DFT results

* amorphous Si72La28 oxide: r²SCAN+rVV10 (remark: a learned potential made the glass) density (d) 3.576 g cm⁻³, elastic modulus (E) 66.174 GPa, mean cationic coordination number ⟨CN⟩ 4.770, avg. bond length 1.968 Å, energy of formation -3.208 eV/atom